{"compound": "hydroxylated β-Ga2O3(010), with 5.8 terminal OH and 5.8 bridging OH per nm²", "system": "etch step *Ga + *OH + HF(g) → *Ga-F + H2O(g) (HF turning OH into H2O), in-plane cell area of 1.37 nm²", "method": "r2SCAN+rVV10", "highest occupied energy level of the slab relative to vacuum after the reaction step and removal of any gaseous product [eV]": -7.27, "bottom of the slab's unoccupied states relative to vacuum at the end of the step, with any evolved gas removed [eV]": -3.90, "change in perpendicular dipole moment per cell from the starting surface to the end of the step (positive towards the vacuum, any evolved gas removed) [e Å]": -0.29}
{"compound": "product complex of the gas-phase reaction Si(CH3)2(N(CH3)2)2 + Si(O)(OSiH3)3 → Si(CH2)(CH3)(N(CH3)2)2 + Si(OH)(OSiH3)3", "system": "doublet; second reactant: a molecular model of a non-bridging oxygen, which is an Si-O radical; surface modeled: silica", "method": "ωB97X-D3(BJ)", "distance between the C and H atoms whose bond is broken in the reaction [Å]": 3.22, "bond order (Mayer) of the C–H bond broken on going from reactants to products": 0.00, "r_O–H (bond formed during the reaction) [Å]": 1.00, "O-H MBO (bond formed on reaction)": 0.85}